Computed values

orthorhombic Co5Ni2Pt in Pmmn
functional: r²SCAN
volume: 11.3 Å³ per atom